Simulation summary

When a neutral O vacancy (site 4 of 6) in CaCO3-IIIb (P-1) (40-atom cell, from the pure elements) is calculated with PBEsol (remark: doubtful: this method may have relaxed the cell to another structure than the given one), the defect formation energy is 4.95 eV.
When Ta6MoW4Co (Imm2, #44) is calculated with PBEsol, the isotropic aggregate VP is 4.824 km s⁻¹, the polycrystalline transverse sound velocity is 2.490 km s⁻¹ and the ΘD (elastic) is 328.8 K.
When BaOsFeO6 (P312, #149) is calculated with r²SCAN (remark: doubtful: the run may have ended in a false, metastable or unconverged electronic or spin state), the maximum spin magnetic moment on a single atom is 1.601 μB.
We ran PBEsol+SOC on an Ir-on-Sn substitution in rutile SnO2 (P42/mnm, #136) (1 in every 8 substituted) (remark: doubtful: the moment doesn't fit the electron count, so bands are partly filled on this k-mesh) and found that its total magnetization of the cell is 0.621 μB, its maximum spin magnetic moment on a single atom is 0.387 μB and its largest absolute orbital contribution to an atom's magnetic moment is 0.274 μB.
We ran PBEsol on the (100) surface of CuSn4 (P4/nbm) (6.3 Å film) and found that its E_surf is 0.43 J/m2.
We ran r²SCAN+D3(BJ) on a two-dimensional (2D) nanosheet of YbOBr (P4/nmm, #129) (2L) (remark: doubtful) and found that its average nearest-neighbor distance ⟨dNN⟩ is 2.501 Å, its height difference Δz between the highest and lowest atoms is 14.09 Å and its mean interlayer spacing ⟨d⟩ is 8.468 Å.
When Sb4As2S3Se6 (P-1, #2) is calculated with r²SCAN+D3(BJ), the electron effective mass m* is 0.16 m₀.
We ran r²SCAN on BaMgGa3 (I-4m2, #119) and found that its electronic DOS in a window of about ±0.4 eV centered on the Fermi energy is 0.323 states/eV per atom.
We ran r²SCAN+D3(BJ) on Mo2VSe6 (Cm, #8) and found that its formation enthalpy is -0.75 eV per atom.
When Sc6Ag5Sn (Immm) is calculated with PBEsol, the calculated VBM–CBM gap is 0.00 eV.
When As substituting for Sb in SrBeSbH (P3m1) (1 in 9) is calculated with SCAN (remark: doubtful: it includes the strain energy of another functional's geometry), the energy of substitution is -0.44 eV.
When a neutral Sb-on-As antisite (site 1 of 2) in In3PAsSb (Pmm2, #25) (relative to the pure elements, supercell of 24 atoms) is calculated with PBEsol, the defect formation energy is 0.34 eV.
When the (111) surface of C (Fd-3m) (6.2 Å film, hydrogen-capped) is calculated with r²SCAN, the nucleus-to-nucleus film thickness excluding hydrogen atoms is 4.588 Å and the d_min (non-H atoms only) is 1.534 Å.
When ScIn2S4 (C2/m, #12) is calculated with rev-vdW-DF2, the electronic DOS in a window of about ±0.4 eV centered on the Fermi energy is 0.487 states/eV per atom.
We ran r²SCAN on a B-on-C substitution (site 4 of 4) in Ti4Ta3NbC8 (P-1, #2) (1 in every 16 substituted) and found that its electronic DOS in a window of about ±0.4 eV centered on the Fermi energy is 0.283 states/eV per atom.
When the (110) surface of Y4ZnAl3 (P4/mmm) (5.0 Å film) is calculated with r²SCAN, the average nearest-neighbor distance ⟨dNN⟩ is 3.027 Å, the extent of the slab's atomic coordinates along the surface normal is 3.263 Å and the shortest interatomic distance d_min is 2.941 Å.